Simulation summary

crystal & symmetry & case & method & remark & calculated energy band gap [eV] \\
\hline
Cr3W2 & C2/m, No. 12 & - & hybrid DFT (HSE06) & - & 0.0 \\
K2AuCuSe2 & C2/m, No. 12 & +1.5% biaxial strain in the (010) plane, other dimensions held & hybrid DFT (HSE06) & - & 2.4 \\
C14H30Cl2N4O8 & P1 & at 3 GPa & rVV10 & - & 4.4 \\
PdGa2F8 & C2/m, No. 12 & at 4 GPa & hybrid DFT (HSE06) & - & 2.8 \\
Au5In & P2/m, No. 10 & - & AM05 & - & 0.0 \\
C26H18N4Ni & Cmc2_1, No. 36 & at 4 GPa & hybrid DFT (HSE06) & - & 2.0 \\
La2BiAsO4Te2 & Amm2 & - & HSE12 & - & 1.0 \\
ScFe4Ga & F-43m, No. 216 & spins tetrahedral & hybrid DFT (HSE06) & - & 0.0 \\
PdCo2PtSn2 & P3m1 & - & r2SCAN+rVV10 & - & 0.0 \\
Sc3CoGa3Ge2 & P-62m & +1.5% uniaxial strain along [1-100] & DFT (PBEsol) & - & 0.0 \\
BaSrPbF6 & Imm2, No. 44 & -2% uniaxial strain along [100] & optPBE-vdW & - & 5.0 \\
SrIr2P2 & I4/mmm & - & DFT (r2SCAN) & - & 0.0 \\
HIrS2 & Pmn2_1, No. 31 & - & GW (G₀W₀@r2SCAN) & - & 1.6 \\
Lu3Bi3Al2N & Fmm2, No. 42 & - & HISS & doubtful: it relaxed to a cell whose proportions differ from the given one's by over 8% & 0.0 \\
Mg4IrPtAl2 & P-6m2, No. 187 & -2% biaxial strain in the (0001) plane & hybrid DFT (HSE06) & - & 0.0 \\
Pb2ZnOsO6 & I4/m, No. 87 & - & OFR2 & - & 0.0 \\